First-principles data

transition-state theory on r2SCAN+rVV10 predicts that the reaction AsH2C(CH3)3(g) → AsHC(CH3)3* + H* (dissociative adsorption) at two bonded surface atoms (bare Si and bare Si) on hydrogen-passivated silicon (110) surface outside the reaction site (1.25 nm² cell) (remark: this method missed its lab check on barriers) has a log₁₀ of the first-order rate constant for reaction from the adsorbed state, in s⁻¹, at 400 °C of 9.6, a log₁₀ of the first-order rate constant for reaction from the adsorbed state, in s⁻¹, at 600 °C of 10.4, a log₁₀ of the first-order rate constant for reaction from the adsorbed state, in s⁻¹, at 800 °C of 10.9 and a log₁₀ of the first-order rate constant for reaction from the adsorbed state, in s⁻¹, at 1000 °C of 11.3.
transition-state theory on HSE06-D3(BJ)//r2SCAN+rVV10 predicts that the reaction SiHCl3(g) → SiHCl2* + Cl* (dissociative adsorption; SiHCl2 goes to the Ge atom and Cl to the Si atom) at the two atoms of one dimer (bare Si and bare Ge) on H-precovered Si$_{0.5}$Ge$_{0.5}$(001)-(2×1), reaction site excepted, under −2.0% epitaxial strain to match Si (2.36 nm² cell) (remark: r2SCAN+rVV10 missed its lab check on barriers; a barrierless path may exist; one random arrangement of the alloy) has a log₁₀ of the first-order rate constant for reaction from the adsorbed state, in s⁻¹, at 800 °C of 10.2 and a log₁₀ of the first-order rate constant for reaction from the adsorbed state, in s⁻¹, at 1000 °C of 10.4.
transition-state theory on rev-vdW-DF2//r2SCAN+rVV10 predicts that the reaction O-H* + O-HfCl3* → (O)2HfCl2* + HCl (later ligand exchange; following O-H* + HfCl4 → O-HfCl3* + HCl; the grafted Hf is bonded to one O and one OH of the surface) on α-cristobalite SiO2(101) with 4.9 single silanols per nm² (1.63 nm² cell) (remark: r2SCAN+rVV10 missed its lab check on barriers) has a log10 of the rate coefficient for crossing the barrier, in s⁻¹, at 100 °C of 6.4, a log10 of the rate coefficient for crossing the barrier, in s⁻¹, at 200 °C of 7.8, a log10 of the rate coefficient for crossing the barrier, in s⁻¹, at 300 °C of 8.7 and a log10 of the rate coefficient for crossing the barrier, in s⁻¹, at 400 °C of 9.4.
transition-state theory on ωB97M-V//r2SCAN+rVV10 predicts that the reaction O-H* + AlMe2(OiPr) → O-AlMe(OiPr)* + CH4 (first ligand exchange) on m-ZrO$_2$(001) surface hydroxylated with 7.5 bridge-bonded OH per nm² (1.07 nm² cell) (remark: r2SCAN+rVV10 missed its lab check on barriers) has a log₁₀ of the first-order rate constant for reaction from the adsorbed state, in s⁻¹, at 100 °C of 1.5, a log₁₀ of the first-order rate constant for reaction from the adsorbed state, in s⁻¹, at 200 °C of 3.9, a log₁₀ of the first-order rate constant for reaction from the adsorbed state, in s⁻¹, at 300 °C of 5.4 and a log₁₀ of the first-order rate constant for reaction from the adsorbed state, in s⁻¹, at 400 °C of 6.5.
transition-state theory on HSE06-D3(BJ)//r2SCAN+rVV10 gives the reaction Ge-H* + Hf(NEtMe)4 → Ge-Hf(NEtMe)3* + HNEtMe (ligand exchange on a hydrogen-ended surface) on Ge(100)-(2×1)-H with singly H-terminated dimer atoms (1.28 nm² cell) (remark: not checked against measurements; a lower path may exist) a log₁₀ of the first-order rate constant for reaction from the adsorbed state, in s⁻¹, at 100 °C of 7.7, a log₁₀ of the first-order rate constant for reaction from the adsorbed state, in s⁻¹, at 200 °C of 8.7, a log₁₀ of the first-order rate constant for reaction from the adsorbed state, in s⁻¹, at 300 °C of 9.3 and a log₁₀ of the first-order rate constant for reaction from the adsorbed state, in s⁻¹, at 400 °C of 9.8.
transition-state theory on r2SCAN+rVV10 predicts that the reaction N (adatom) + As (top layer) → N (top layer) + As (adatom) (an adatom's exchange into the top layer) on bare AlAs(110) surface (1.36 nm² cell) (remark: not checked against measurements; a lower path may exist) has a log10 of the rate coefficient for crossing the barrier, in s⁻¹, at 400 °C of 10.7, a log10 of the rate coefficient for crossing the barrier, in s⁻¹, at 550 °C of 11.0 and a log10 of the rate coefficient for crossing the barrier, in s⁻¹, at 700 °C of 11.3.
transition-state theory on ωB97M-V//r2SCAN+rVV10 gives the reaction WF6 → WF5* + F* (dissociative adsorption) on clean wurtzite ZnO(10$\bar{1}$0) surface (1.34 nm² cell) (remark: r2SCAN+rVV10 missed its lab check on barriers) a log₁₀ of the first-order rate constant for reaction from the adsorbed state, in s⁻¹, at 100 °C of 8.0, a log₁₀ of the first-order rate constant for reaction from the adsorbed state, in s⁻¹, at 200 °C of 9.1, a log₁₀ of the first-order rate constant for reaction from the adsorbed state, in s⁻¹, at 300 °C of 9.8 and a log₁₀ of the first-order rate constant for reaction from the adsorbed state, in s⁻¹, at 400 °C of 10.3.
transition-state theory on HSE06-D3(BJ)//r2SCAN+rVV10 predicts that the reaction SiH4(g) → SiH3* + H* (dissociative adsorption) at the two atoms of one dimer (bare Si and bare Si) on clean Si(001)-2×1 with a single Sb atom at the nearest non-bonded equivalent surface site (2.36 nm² cell) (remark: r2SCAN+rVV10 missed its lab check on barriers) has a log₁₀ of the first-order rate constant for reaction from the adsorbed state, in s⁻¹, at 800 °C of 10.9 and a log₁₀ of the first-order rate constant for reaction from the adsorbed state, in s⁻¹, at 1000 °C of 11.1.
transition-state theory on HSE06-D3(BJ)//r2SCAN+rVV10 predicts that the reaction SiH3* → SiH2* + H* (decomposition of an adsorbed fragment; the group's H moves to a surface C atom that is two bonds from its site) at two neighbouring atoms of a step's edge (C-SiH3 and bare C) on otherwise H-terminated 4H-SiC(0001) with bilayer steps (2.62 nm² cell) (remark: r2SCAN+rVV10 missed its lab check on barriers) has a log10 of the rate coefficient for crossing the barrier, in s⁻¹, at 1100 °C of 10.8, a log10 of the rate coefficient for crossing the barrier, in s⁻¹, at 1350 °C of 11.2 and a log10 of the rate coefficient for crossing the barrier, in s⁻¹, at 1600 °C of 11.4.
transition-state theory on HSE06-D3(BJ)//r2SCAN+rVV10 predicts that the reaction N-HfCl(NH2)2* + NH3 → N-Hf(NH2)3* + HCl (co-reactant's ligand exchange; following N-H* + HfCl4 → N-HfCl3* + HCl and then N-HfCl3* + NH3 → N-HfCl2(NH2)* + HCl and then N-HfCl2(NH2)* + NH3 → N-HfCl(NH2)2* + HCl; the grafted Hf is bonded to one N and three NH2 of the surface) on β-Si$_3$N$_4$(0001) surface with 6.0 NH$_2$/nm² and 6.0 NH/nm² (1.50 nm² cell) (remark: r2SCAN+rVV10 missed its lab check on barriers; the products lie above the transition state) has a log₁₀ of the first-order rate constant for reaction from the adsorbed state, in s⁻¹, at 300 °C of 3.8 and a log₁₀ of the first-order rate constant for reaction from the adsorbed state, in s⁻¹, at 400 °C of 5.0.
transition-state theory on ωB97M-V//r2SCAN+rVV10 gives the reaction Zn (adatom) + Al (top layer) → Zn (top layer) + Al (adatom) (an adatom's exchange into the top layer) on bare AlN(10$\bar{1}$0) surface (1.23 nm² cell) (remark: not checked against measurements) a log10 of the rate coefficient for crossing the barrier, in s⁻¹, at 1100 °C of 4.4, a log10 of the rate coefficient for crossing the barrier, in s⁻¹, at 1350 °C of 5.7 and a log10 of the rate coefficient for crossing the barrier, in s⁻¹, at 1600 °C of 6.7.
transition-state theory on HSE06-D3(BJ)//r2SCAN+rVV10 predicts that the reaction O-H* + HfCp(NMe2)3 → O-Hf(NMe2)3* + CpH (first ligand exchange) on monoclinic HfO$_2$($\bar{1}$11) ALD starting surface with 2.3 terminal hydroxyls and 2.3 bridging hydroxyls (OH) per nm² (1.31 nm² cell) (remark: r2SCAN+rVV10 missed its lab check on barriers; a higher saddle may lie on the way; a lower path may exist) has a log₁₀ of the first-order rate constant for reaction from the adsorbed state, in s⁻¹, at 100 °C of 3.3, a log₁₀ of the first-order rate constant for reaction from the adsorbed state, in s⁻¹, at 200 °C of 5.3, a log₁₀ of the first-order rate constant for reaction from the adsorbed state, in s⁻¹, at 300 °C of 6.6 and a log₁₀ of the first-order rate constant for reaction from the adsorbed state, in s⁻¹, at 400 °C of 7.5.